We ran HISS on Na on Al's site in α-Al2O3 (space group R-3c) (net spin 2 μB at charge 0 and 1 μB at charge -1) (remark: such values missed their lab check) and found that its emission width at 0 K (electron capture at charge 0) is 0.83 eV.